First-principles data

- reaction intermediate of PtCl2(CO)2(g) + SiHCl3(g) → Pt(SiCl3)Cl(CO)2(g) + HCl(g), spin singlet, Pt-Cl retained and Pt-Si formed, other reacting bonds absent: ωB97X-D3(BJ) d(H–Cl) for the bond formed by the reaction 2.70 Å, Mayer bond order of the H–Cl bond formed in the reaction 0.03
- transition state of the gas-phase protolysis Ti(NH2)CpCl2 + NH3 → Ti(NH2)2CpCl + HCl, singlet PES, step 1/2: ωB97X-D3(BJ) d(H–Cl) for the bond formed by the reaction 1.81 Å, Mayer bond order of the H–Cl bond formed in the reaction 0.43